First-principles data

## yttrium aluminum gallium oxide (Y$_2$AlGaO$_6$) (space group R-3, No. 148)
BLYP results
volume: 11.4 Å³/atom